According to r2SCAN, NbScC2 (R-3m) has a total density of states (TDOS) at EF of 0.135 states/eV per atom.

According to LDA, Mg3Al4 (C2/m) (+2% biaxial strain in the (001) plane) has a total density of states (TDOS) at EF of 0.402 states/eV per atom, a strain energy of 3.995 meV/atom and a half-trace of the in-plane stress tensor (compression negative) of 1.543 GPa.

According to r2SCAN, V3NbC4 (Pm-3m) has a total density of states (TDOS) at EF of 0.536 states/eV per atom, a Hill shear modulus of 222.4 GPa, a Hill Young's modulus EH of 539.2 GPa, an elastic stiffness coefficient c11 of 659.9 GPa, an elastic stiffness coefficient c12 of 138.7 GPa and an elastic stiffness coefficient c44 of 200.0 GPa.

According to PBE, CeZr3 (Pm-3m) has a total density of states (TDOS) at EF of 1.895 states/eV per atom and a Fermi-surface average of vF of 3.063 10⁵ m/s.

At the PBE level, Hg2SbI (P-6m2) (at a pressure of 0.5 GPa) shows a total density of states (TDOS) at EF of 0.555 states/eV per atom and a Fermi-surface average of vF of 5.722 10⁵ m/s.

At the LDA level, BiAuNAs (R3m) (at 3 GPa) shows a total density of states (TDOS) at EF of 0.691 states/eV per atom and a Fermi-surface average of vF of 3.719 10⁵ m/s.

According to WC, Y6AlC2Pb (P4/mmm) (-3% (001) biaxial strain, out-of-plane dimension fixed) has a total density of states (TDOS) at EF of 0.302 states/eV per atom, a strain energy of 31.75 meV/atom and a half-trace of the in-plane stress tensor (compression negative) of -7.842 GPa.

At the PW91 level, AlInCu2Fe2 (P-6m2) (at a pressure of 2.5 GPa) shows a total density of states (TDOS) at EF of 0.999 states/eV per atom, a spin polarization ratio near the Fermi energy of -64.77 % and a maximum site-projected spin moment of 2.272 μB.